intermetallic NbNi4 [I4/m] was studied in r2SCAN, where its density ρ equals 9.28 g/cm³, its decomposition energy (negative if stable) equals 55 meV/atom, its cohesive energy (E_coh) equals 5.16 eV atom⁻¹ and its total DOS at the Fermi energy equals 1.13 per eV per atom.

Within r2SCAN+rVV10, NdPdI (neodymium palladium iodide) [P-3m1] is found to have a density ρ of 6.71 g/cm³ and a decomposition energy (negative if stable) of 25 meV/atom.

Within r2SCAN, Sr4Ta2O9 (strontium tantalum oxide) [P-3c1] is found to have a density ρ of 6.21 g/cm³, a decomposition energy (negative if stable) of 42 meV/atom and a cohesive energy (E_coh) of 6.48 eV atom⁻¹.

Within r2SCAN+rVV10, Sc2GaP (scandium gallium phosphide) [Cmcm] is found to have a density ρ of 4.10 g/cm³, a decomposition energy (negative if stable) of 9 meV/atom, a cohesive energy (E_coh) of 4.94 eV atom⁻¹ and a total DOS at the Fermi energy of 0.47 per eV per atom.

Within r2SCAN, La4 Mn1 O1 S6 [P63mc] is found to have a density ρ of 5.06 g/cm³, a decomposition energy (negative if stable) of 15 meV/atom and a cohesive energy (E_coh) of 5.77 eV atom⁻¹.

Within r2SCAN+rVV10, Sr3HoRhO6 (strontium holmium rhodium oxide) [R-3c] is found to have a density ρ of 6.76 g/cm³ and a decomposition energy (negative if stable) of -62 meV/atom.

Within r2SCAN, Cr4 Ge1 S8 [F-43m] is found to have a density ρ of 3.71 g/cm³, a decomposition energy (negative if stable) of 19 meV/atom and a cohesive energy (E_coh) of 4.07 eV atom⁻¹.

CsLuZnTe3 (cesium lutetium zinc telluride) [Cmcm] was studied in r2SCAN+rVV10, where its density ρ equals 6.03 g/cm³, its decomposition energy (negative if stable) equals -25 meV/atom and its cohesive energy (E_coh) equals 3.68 eV atom⁻¹.

Within r2SCAN, Ca2Pd2Ge [Fdd2] is found to have a density ρ of 5.68 g/cm³, a decomposition energy (negative if stable) of -17 meV/atom, a cohesive energy (E_coh) of 4.07 eV atom⁻¹ and a total DOS at the Fermi energy of 0.22 per eV per atom.

Within rev-vdW-DF2, ZnPdF6 (zinc palladium fluoride) [R-3] is found to have a density ρ of 4.87 g/cm³ and a decomposition energy (negative if stable) of -70 meV/atom. Experiment gives ZnPdF6 (R-3) a density of 4.9 g/cm³ (LiSbF6 type, X-ray).

Hg3SeS2 [Cc] was studied in r2SCAN, where its density ρ equals 7.59 g/cm³, its decomposition energy (negative if stable) equals 25 meV/atom and its cohesive energy (E_coh) equals 1.86 eV atom⁻¹.

Within r2SCAN, orthorhombic Ag8SiS6 is found to have a density ρ of 6.05 g/cm³, a decomposition energy (negative if stable) of -24 meV/atom and a cohesive energy (E_coh) of 3.32 eV atom⁻¹. Experimentally, Ag8SiS6 (Pna21) has a density of 6.124 g/cm³ (orthorhombic, X-ray density).